Calculations on W₅AlTa₄ (#123) (-1% biaxial strain in the (001) plane) with DFT-r2SCAN yield a lowest zone-centre optic mode frequency (negative when imaginary) of 43.85 cm^-1. Calculations on ordered Zn₀.₆Hg₀.₄Te (#160) (on the lattice of Cd3Hg2Te5) with PET-MAD-S 1.6 (machine-learned potential) yield a lowest zone-centre optic mode frequency (negative when imaginary) of 20.83 cm^-1. With DFT-HSE06, we obtain for Ta₄N₃ (#139) a lowest zone-centre optic mode frequency (negative when imaginary) of 94.59 cm^-1. Calculations on GaZn₂MgCa (#119) with DFT-r2SCAN yield a lowest zone-centre optic mode frequency (negative when imaginary) of 99.78 cm^-1. Calculations on AlBNP (#156) (-1% uniaxial strain along [1-100]) with DFT-r2SCAN yield a lowest zone-centre optic mode frequency (negative when imaginary) of 193.2 cm^-1, an average lattice thermal conductivity at 300 K of 217.5 W/mK, a κ_L (⊥ c, 300 K) of 255.3 W/mK, a c-axis κ_lat at 300 K of 141.7 W/mK and a directionally averaged lattice thermal conductivity at 300 K without isotope scattering of 223.2 W/mK. Calculations on AuNi₄Hf (#216) with DFT-HSE06 yield a lowest zone-centre optic mode frequency (negative when imaginary) of 122.9 cm^-1. Calculations on Zn₅CdS₄Se₂ (#156) with DFT-PBEsol yield a lowest zone-centre optic mode frequency (negative when imaginary) of 29.07 cm^-1. Calculations on SrGe₄O₉ (#5) with DFT-PBEsol yield a lowest zone-centre optic mode frequency (negative when imaginary) of 66.20 cm^-1, a mean electronic dielectric constant ε_∞ of 3.555 and a mean long-wavelength refractive index of 1.885. Calculations on SnCaAs₂ (#122) with DFT-PBEsol yield a lowest zone-centre optic mode frequency (negative when imaginary) of 54.17 cm^-1. Calculations on Al₄CuIr₂Mo (#99) with DFT-PBEsol yield a lowest zone-centre optic mode frequency (negative when imaginary) of 82.26 cm^-1. Calculations on Au₅Sr (#191) (on the lattice of SrPt5) with DFT-HSE06 yield a lowest zone-centre optic mode frequency (negative when imaginary) of 31.66 cm^-1. With GFN1-xTB (tight binding), we obtain for In4AlN5 (R3m) a lowest zone-centre optic mode frequency (negative when imaginary) of 43.10 cm^-1. With DFT-r2SCAN, we obtain for Ca2GeO4 (Ama2) a lowest zone-centre optic mode frequency (negative when imaginary) of 55.26 cm^-1, a mean electronic dielectric constant ε_∞ of 3.275 and a mean long-wavelength refractive index of 1.810. With SevenNet-l3i5 (machine-learned potential), we obtain for GaPdLa (#12) a lowest zone-centre optic mode frequency (negative when imaginary) of 60.08 cm^-1. With PET-MAD-S 1.6+D3(BJ) (machine-learned potential), we obtain for ordered Cs₀.₅Rb₀.₅Cl (#123) a lowest zone-centre optic mode frequency (negative when imaginary) of 51.38 cm^-1, an average lattice thermal conductivity at 300 K of 1.111 W/mK, a κ_L (⊥ c, 300 K) of 1.155 W/mK, a c-axis κ_lat at 300 K of 1.021 W/mK and a directionally averaged lattice thermal conductivity at 300 K without isotope scattering of 1.113 W/mK. With DFT-PBEsol, we obtain for IrPd₇ (#225) a lowest zone-centre optic mode frequency (negative when imaginary) of 104.4 cm^-1. With DFT-PBEsol, we obtain for BiIn₂Se (#166) (on the lattice of In2BiTe) a lowest zone-centre optic mode frequency (negative when imaginary) of 53.87 cm^-1. With vdW-DF3-opt2, we obtain for KCa2TaO5 (Immm) a lowest zone-centre optic mode frequency (negative when imaginary) of 100.5 cm^-1. With DFT-r2SCAN, we obtain for BeMgGe₂P₄ (#82) a lowest zone-centre optic mode frequency (negative when imaginary) of 124.3 cm^-1, a mean electronic dielectric constant ε_∞ of 9.218 and a mean long-wavelength refractive index of 3.036. With DFT-PBEsol, we obtain for Mg2EuAs2 (P-3m1) a lowest zone-centre optic mode frequency (negative when imaginary) of 104.1 cm^-1. Calculations on Ta₂As (#189) with DFT-HSE06 yield a lowest zone-centre optic mode frequency (negative when imaginary) of -44.23 cm^-1. Calculations on CoTe₅ (#10) with PET-OMat-S (machine-learned potential) (remark: doubtful) yield a lowest zone-centre optic mode frequency (negative when imaginary) of -42.11 cm^-1. Calculations on CuTa₂ (#69) with PET-OMat-S (machine-learned potential) yield a lowest zone-centre optic mode frequency (negative when imaginary) of 85.87 cm^-1. Calculations on AgCa₂O₆I (#146) (+4.5% uniaxial strain along [1-100]) with DFT-PBEsol yield a lowest zone-centre optic mode frequency (negative when imaginary) of 55.67 cm^-1, a mean electronic dielectric constant ε_∞ of 4.025 and a mean long-wavelength refractive index of 2.006. With DFT-r2SCAN, we obtain for ScAgPb (F-43m) a lowest zone-centre optic mode frequency (negative when imaginary) of 134.6 cm^-1. With DFT-PBEsol, we obtain for Zn2GeTe4 (I-42m) (+1.5% uniaxial strain along [100]) a lowest zone-centre optic mode frequency (negative when imaginary) of 52.49 cm^-1. With PET-OMat-S+D3(BJ) (machine-learned potential), we obtain for ZrSiC₂ (#156) (at 7.5 GPa) a lowest zone-centre optic mode frequency (negative when imaginary) of 154.4 cm^-1. Calculations on CrB-type YGe (-1.6% biaxial strain in the (001) plane) with DFT-r2SCAN yield a lowest zone-centre optic mode frequency (negative when imaginary) of 114.3 cm^-1. Calculations on Zn₂SiGeSe₆ (#146) (-1.5% uniaxial strain along [0001]) with r2SCAN+D3(BJ) yield a lowest zone-centre optic mode frequency (negative when imaginary) of 58.46 cm^-1. Calculations on Mg2Cd2STe3 (Cm) (at 0.5 GPa) with DFT-PBEsol yield a lowest zone-centre optic mode frequency (negative when imaginary) of 31.10 cm^-1. Calculations on LaYSeS (R3m) with DFT-HSE06 yield a lowest zone-centre optic mode frequency (negative when imaginary) of 121.5 cm^-1. With DFT-PBEsol, we obtain for Zn₃CdSe₂Te₂ (#6) (-1.2% biaxial strain in the (010) plane) a lowest zone-centre optic mode frequency (negative when imaginary) of 36.81 cm^-1.